Calculated properties

B4 Nb3 V1 (Cm) was studied in RPA@r2SCAN, where its energy of mixing from NbB and VB in the Cmcm structure equals 41.67 meV/atom.